First-principles data

SnGe$_{3}$Se$_{2}$Te$_{2}$ in Cm was studied in HSE06@PBE, where its calculated bandgap energy equals 0.58 eV.
w-BN in P63mc was studied in HSE06, where its calculated bandgap energy equals 6.57 eV. When BN (phase not stated) is measured, the band gap is 6.0 eV.
A (0001)-oriented surface of ilmenite-type LiNbO$_{3}$ in R-3 (14.2 Å film) was studied in optB88-vdW, where its calculated bandgap energy equals 3.92 eV. As measured, bulk LiNbO3 (R3c) has a band gap of 4.0 eV (approximate value).
Within HSE06@PBE, SrCd$_{3}$F$_{8}$ in Pm-3m is found to have a calculated bandgap energy of 5.56 eV.